## α-cristobalite SiO2(101) surface with 4.9 single silanol groups per nm², band of the O-H stretch of hydrogen-bonded OH bonded to Si (the lower in wavenumber of 2 such; one mode per cell) at the reacting site after the step O-SiH2I* + H2O → O-SiH2(OH)* + HI (earlier: SiH2I2 binds at O-H and loses I as HI), computational cell 1.6 nm² in area
PBEsol results
remark: such values missed their lab check in r2SCAN+rVV10; the product may have lower forms
harmonic vibrational frequency: 3161 cm^-1

## rearrangement of adsorbed Ta(CH3O)(NH3) to adsorbed Ta(CH3OH)(NH2) on the N-terminated (10-11) surface of ε-TaN
r2SCAN+rVV10//rev-vdW-DF2 results
remark: this method puts whole depositions too far uphill
ΔE of reaction with adsorbates at infinite separation: 0.57 eV

## the reaction SiHBr2* → SiBr2* + H* on Si-terminated NbSi2(10-12)
rev-vdW-DF2 results
remark: this method missed its lab check
reaction barrier measured from the adsorbed reactant: 0.25 eV

## amorphous In-Zn mixed oxide with a molar In-to-Zn ratio of 1:3, H atom (neighbours In at 1.83 Å (which has 4 O), Zn at 1.86 Å (3 O); nearest O at 2.56 and 2.76 Å) at an O vacancy holding two H (charge +1; as two H on metals; the missing O was bonded to 1 In and 3 Zn; nearest metals In at 1.9 Å, Zn at 2.1 Å, Zn at 2.2 Å, Zn at 2.4 Å and In at 3.3 Å)
HSE06 on r2SCAN geometries results
remark: a learned potential made the glass; the structure isn't a minimum in HSE06; this form is never the stable one in HSE06
l = 0 component of the spin population in the atom's PAW augmentation sphere: 0.003 electrons

## alpha-alumina, H_i-Cl_O associate, minimum-energy configuration at every charge state
r2SCAN results
remark: not checked against measurements
relaxation volume ΔV_rel of the 0 charge state: 16.6 Å3
dE_f/dε for biaxial strain in the (001) plane, tension positive, q = 0: -514 meV/%
rate of change of the formation energy with uniaxial-stress tensile strain along [100], q = 0, lowest value over orientations: -199 meV/%
maximum ∂E_form/∂ε over orientations, uniaxial tension along [100] with lateral relaxation, charge state 0: -162 meV/%

## ferroelectric lithium niobate (space group R3c, no. 161), Na_Nb
r2SCAN results
unpaired-electron count n_unp at a net charge of +3: 1
unpaired-electron count n_unp at a net charge of +2: 0.0
unpaired-electron count n_unp at a net charge of +1: 1
unpaired-electron count n_unp at a net charge of 0: 0.0
unpaired-electron count n_unp at a net charge of -4: 0.0

## amorphous InGaZnO4, Ga atom (bonded to 4 O; 3.45 Å from the defect) at an O vacancy (charge 0; the missing O was bonded to 1 In, 1 Ga and 1 Zn; nearest metals Ga at 1.8 Å, In at 2.1 Å, Zn at 2.4 Å, Ga at 2.8 Å and Ga at 3.2 Å)
r2SCAN results
remark: not checked against measurements; a learned potential made the glass; it may ionize in a larger cell; with the core hole its sign may differ
Ga 1s binding energy shift in the initial-state approximation, relative to the Ga mean in the pristine film: -0.01 eV
ΔE_B(Ga 1s, initial state) with respect to the same site in the defect-free cell: -0.05 eV

## bare WC(0001), ending in W, reaction SiMe3(NMe2) → C5H14NSi* + H* (by C-H scission; SiMe3(NMe2) = (dimethylamino)trimethylsilane), 0.88 nm² of surface per supercell
r2SCAN+rVV10 results
remark: this method missed its lab check on barriers
ΔE_TS (vs. separated reactants): -0.98 eV

## pair of neutral As and I atoms in vacuum, state: lowest found, energy reference: free atoms
scalar-relativistic r2SCAN results
remark: not checked against measurements
E_int at R = 2.2 Å: -1.784 eV
E_int at R = 2.4 Å: -2.463 eV

## reaction TiCpCl* → TiCl* + (Cp)* on Al-terminated Al3Ti(110)
harmonic transition-state theory on rev-vdW-DF2 results
remark: this method missed its lab check on barriers; only an estimate, as no saddle converged
log10(k_1/s⁻¹), forward step, T = 200 °C: -3.9
log10(k_1/s⁻¹), forward step, T = 300 °C: -0.9
log10(k_1/s⁻¹), forward step, T = 400 °C: 1.2
log₁₀(k_−1/s⁻¹), reverse step, per site with θ = 1 for each reacting adsorbate, T = 300 °C: 8.5

## β-Si3N4(0001) with 6.0 NH2 and 6.0 NH per nm², band of the umbrella of CH3 bonded to C (2 modes per cell) at the reacting site after the step N-H* + Hf(MeCp)2Me(OMe) → N-Hf(MeCp)2(OMe)* + CH4, 1.5 nm² cell
rev-vdW-DF2 results
remark: such values missed their lab check in r2SCAN+rVV10; the product may have lower forms
intensity-weighted ⟨ν̃_harm⟩: 1361 cm^-1

## gas-phase dissociative ionization e⁻ + Ti(NEtMe)4 → Ti(NEtMe)3⁺ (rearranged) + NEtMe + 2 e⁻
r2SCAN-D4//ωB97X-D3(BJ) results
remark: not checked against measurements
thermochemical threshold E_th(0 K): 8.33 eV

## bare tetragonal W2N(001), of the β-Mo2N type, reaction aniline → C6H6N* + H* (by C-H scission, on the surface's metal atoms), 1.46 nm² of surface per supercell
r2SCAN+rVV10 results
remark: this method missed its lab check on barriers; the slab has a lower form
activation energy from the adsorbed state: 0.58 eV
ΔE_TS (vs. separated reactants): -2.95 eV

## gaseous InH(NMe2)2, name: bis(dimethylamido)hydridoindium
binary-encounter-Bethe (BEB) theory on Hartree-Fock orbitals with an ωB97M-V threshold results
remark: not checked against measurements
total cross section for ionization by electron impact at 8 eV: 0.0817 Å²
total cross section for ionization by electron impact at 10 eV: 0.612 Å²
total cross section for ionization by electron impact at 12 eV: 1.38 Å²
total cross section for ionization by electron impact at 15 eV: 3.09 Å²
total cross section for ionization by electron impact at 20 eV: 7.17 Å²
total cross section for ionization by electron impact at 30 eV: 13.3 Å²

## Sc atom adsorbed on free-standing graphene containing a divacancy with 4 O-for-C substitutions around its edge
HSE06+rVV10 on r2SCAN+rVV10 geometries results
remark: not checked against measurements; leaving the opening costs more
E_b for penetration through the sheet, from the landing site: 0.91 eV
through-plane migration barrier across the sheet from the deepest site: 1.36 eV

## TiN(111), with a full layer of F in the places of the next N, aniline adsorbed, 0.93 nm² cell, gas at 10 Pa
transition-state theory on r2SCAN+rVV10 results
remark: not checked against measurements
log₁₀ of the equilibrium fractional surface coverage of the undissociated molecule at 250 °C, reactions excluded: -7.8

## bare copper(111), tricarbonyl(trimethylenemethane)ruthenium adsorbed on a full inhibitor layer of pyridine (bound by pyridine → C5H4N* + ½ H2; 4.7 per nm²), less one molecule per cell,, 1.48 nm² of surface per supercell
transition-state theory on r2SCAN+rVV10 results
remark: not checked against measurements; with estimated vibrations
Arrhenius activation energy of molecular desorption at 250 °C: 0.48 eV
log10(ν_des / s⁻¹) for desorption of the intact molecule at 250 °C: 17.6
base-10 logarithm of the rate constant for desorption of the intact molecule in s⁻¹ at 150 °C: 11.8
base-10 logarithm of the rate constant for desorption of the intact molecule in s⁻¹ at 250 °C: 12.9

## tetragonal (P42/nmc) ZrO2 with Si on 6.25% of the cation sites and uncompensated vacancies on 1.56% of the O sites, stress-free, one quasi-random Zr30Si2O63 cell
HSE06 on r2SCAN+rVV10 geometries results
remark: not checked against measurements
calculated VBM–CBM gap (counting any defect levels): 2.12 eV

## wurtzite Al0.67Sc0.33N co-doped with Mg (4.17% of cation sites) and Hf (4.17% of cation sites), relaxed lattice parameters and positions (zero stress), one Al28Sc16Hf2Mg2N48 SQS, no configurational averaging
HSE06 results
remark: the same calculation in r2SCAN+rVV10 missed its lab check
ε_∞,⊥: 4.83
optical dielectric constant along the c-axis: 5.08

## regular O site near the interface between amorphous InGaZnO4 and amorphous SiO2 on top of it, model 2, 4.2 Å into the amorphous InGaZnO4 from interface 1, total charge +1, reaction: O-H → H on another O, sought towards the channel's middle
HSE06 results
remark: one path at one site in one model; an end point may not be fully relaxed; more than one step, with one saddle converged; not checked against measurements
activation energy of the forward reaction: 0.38 eV
energy of the transition state relative to the final state: 1.15 eV

## splitting of RuCl2(CO)2* into RuCl2(CO)* and CO* on the RuAl(100) surface with aluminum as the outermost layer
harmonic transition-state theory on rev-vdW-DF2 results
remark: this method missed its lab check on barriers
log10(k_1/s⁻¹), forward step, T = 200 °C: -0.4
log10(k_1/s⁻¹), forward step, T = 300 °C: 2.2
log10(k_1/s⁻¹), forward step, T = 400 °C: 4.0
log₁₀(k_−1/s⁻¹), reverse step, per site with θ = 1 for each reacting adsorbate, T = 300 °C: 8.1

## zinc oxide, Fe_Zn, charge +1, spin 5/2, about C3v symmetry, nucleus: O with 4 Zn at 1.96 to 2.00 Å, 3.21 Å from the atom with the most spin
HSE06 results
¹⁷O A_iso: 0.49 MHz
anisotropic part b of the ¹⁷O hyperfine interaction (A∥ = a_iso + 2b): -0.27 MHz
oxygen-17 quadrupole coupling constant (QCC): 0.19 MHz
electric field gradient asymmetry parameter: 0.00
N↑ − N↓ in the atom's Voronoi cell: -0.001 electrons
p-orbital spin population in the atom's PAW sphere: -0.001 electrons

## polar orthorhombic (Pca21) HfO2 with Ce on 6.25% of the cation sites, (001) film at -1% biaxial strain, one quasi-random Hf30Ce2O64 cell, uniform polarization reversal with oxygen crossing the cation planes, through Pbcm
PBEsol results
remark: the same calculation in r2SCAN+rVV10 missed its lab check; real films switch at far lower fields
intrinsic coercive field from the maximum slope of the switching path, forward: 20.1 MV/cm
backward-switching intrinsic E_c, from the steepest gradient of the energy–polarization path: 20.2 MV/cm

## Hf in place of one Ta atom 4.2 Å below the Si-terminated TaSi2(10-12) surface
BEEF-vdW on rescaled rev-vdW-DF2 geometries results
remark: the same calculation in rev-vdW-DF2 missed its lab check on pure metals
substitutional formation energy E_form (Hf supplied by solid hafnium, Ta removed to solid tantalum): 0.07 eV